compound, symmetry, system, functional, remark, maximum zone-center phonon frequency (no LO-TO splitting) [cm-1]
ordered MnS0.75Te0.25, No. 8, -, PET-OMat-S (machine-learned potential), not the ground state; without LO-TO splitting, 277
KNaZn2Sb2, No. 164, -, PET-OMat-S (machine-learned potential), without LO-TO splitting, 195
RuAl2, Fddd, +1% biaxial strain in the (100) plane, DFT (r2SCAN), without LO-TO splitting, 468
ordered Sr0.5Ca0.5O, No. 141, uniaxial strain ε = +3% along [110], r2SCAN+D3(BJ)-ATM, without LO-TO splitting, 368